Simulation summary

phonons at Γ and the response to a field (r2SCAN) gives tetragonal In₈Ga₃AlAs₁₂ in No. 82 (temperature: 300, bands: hse06, carriers: electrons, doping: 19) a static permittivity, as AMSET was given it of 15.0 and a polar phonon's effective energy of 29 meV.